Computed values

| crystal | space group | system | method | theoretical energy gap [eV] | lab value |
|---|---|---|---|---|---|
| Sb2Ge2Se2S3 | P3m1 | - | r2SCAN+rVV10 | 0.34 | - |
| 2H-SiC | P6₃mc | uniaxial strain ε = +1% along [0001] | PBEsol | 2.09 | unstrained SiC (2H, P63mc): band gap 3.3 eV (298 K, indirect, approximate) |
| Bi3 Br1 Se4 | C2/m | uniaxial strain ε = -0.8% along [010] | PBEsol | 0.95 | - |
| Cd1 Ge1 Mg1 O6 Sn1 | R3 | biaxially strained by +1.5% in the (0001) plane | PBE0@PBE | 3.79 | - |
| hafnium titanium silicide (HfTiSi₂) | Pmc2₁ | biaxially strained by +4.5% in the (001) plane | PBE | 0.00 | - |
| wurtzite GaN | P6₃mc | under 6 GPa pressure | GW (G₀W₀@PBE) | 3.11 | GaN (2H, P63mc) at ambient pressure: band gap 3.39 eV (300 K) |
| Ru-Ni-Cu-Al compound RuNiCuAl | P4mm | uniaxial strain ε = -1% along [001] | WC | 0.00 | - |
| tantalum tungsten silicide (TaWSi₄) | Cmmm | ε = -2.25% along [001], all other strain components zero | AM05 | 0.00 | - |